Simulation summary

Calculations on the (100) surface of YbCuAs2 (space group No. 129) (9.7 Å slab) with BLYP yield a mean density of states in a window of roughly ±0.2 eV centred on EF of 0.322 states/eV per atom.

Calculations on the neutral point defect V_Pb (site 2 of 4) in Pb4Sn4S7Se (space group No. 6) (32-atom cell, chemical potentials of the pure elements) with OFR2 (remark: doubtful: it includes the strain energy of another functional's geometry) yield a formation energy E_f of 1.43 eV.

With vdW-DF3-opt2, we obtain for Zr4NbGa3 (space group I4/mcm) a mean density of states in a window of roughly ±0.4 eV centred on EF of 0.987 states/eV per atom.

Calculations on SrCaCo4GaB3 (space group No. 5) with DFT-HSE06 yield a calculated electronic band gap of 0.00 eV.

Calculations on In3GaAs2Sb2 (space group No. 38) with DFT-r2SCAN yield a Debye temperature ΘD from the average sound velocity of 233.8 K.

With r2SCAN+SOC, we obtain for a neutral Sc vacancy in YScTe (space group P4/nmm) (24-atom cell) a mean density of states in a window of roughly ±0.4 eV centred on EF of 0.746 states/eV per atom.

Calculations on the (010) surface of Cs2Cd2OSe2 (space group No. 12) (10.8 Å slab) with DFT-r2SCAN yield a VBM depth below vacuum of 4.61 eV.

Calculations on the (100) surface of GdCuGa3 (space group I4mm) (8.2 Å film) with DFT-r2SCAN yield a work function Φ of 4.18 eV.

Calculations on the neutral point defect V_Hg (next to 4 Se) in Cd2Hg2SSe3 (space group No. 6) (32-atom cell, chemical potentials of the pure elements) with OFR2 (remark: doubtful: it includes the strain energy of another functional's geometry) yield a formation energy E_f of 2.35 eV.

With SevenNet-l3i5 (machine-learned potential), we obtain for a neutral S vacancy (site 3 of 3) in MoVS3Te (space group P-6m2) (36-atom cell, from the pure elements) (remark: doubtful: it includes the strain energy of another functional's geometry) a formation energy E_f of 1.06 eV.

With MACE-MPA-0 (machine-learned potential), we obtain for BaEuTi2O5 (space group No. 107) a bulk modulus K of 123 GPa.

Calculations on the (111) surface of Rb2WBr6 (space group Fm-3m) (6.0 Å film) with optB88-vdW (remark: doubtful: it includes the strain energy of another functional's geometry) yield a surface energy of 0.20 J m-2.

With DFT-PBEsol, we obtain for the (010) surface of PtGeSb (space group No. 14) (6.4 Å slab) a surface energy of 1.08 J m-2.

With DFT-HSE06, we obtain for CaLaAsSe (space group No. 160) a unit-cell edge length a of 4.329 Å, a unit cell dimension c of 20.94 Å, a ρ_calc of 4.880 g/cc, a mean nearest-neighbour distance of 3.013 Å and a smallest interatomic separation of 2.982 Å.

With DFT (LDA), we obtain for SrAu2SnSe4 (space group No. 23) a hole effective mass mh* harmonically averaged over directions of 0.463 mₑ.

With SCAN, we obtain for the point defect Au_Rh in Y2Ir3Rh (space group No. 166) (site fraction 1/4) a mean density of states in a window of roughly ±0.4 eV centred on EF of 0.705 states/eV per atom.